## Na2Mo2O7 in P-1
GGA-PBEsol results
lowest zone-center optical phonon frequency (negative if imaginary): 39.08 1/cm
orientationally averaged electronic relative permittivity ε_r,∞: 3.433
long-wavelength index of refraction (isotropic average): 1.853

## Ni2AgCu6Sn3 in Imm2, at 5 GPa
GGA-PBEsol results
density of states within about 0.4 eV of the Fermi energy: 0.379 states/eV per atom